Simulation summary

Within optB88-vdW, Al4InAsPSb3 (Cm) (remark: doubtful: it includes the strain energy of another functional's geometry) is found to have an InAl4As2Sb3–InAl4P2Sb3 mixing energy (Cm endmembers as reference) of 0.365 meV/atom.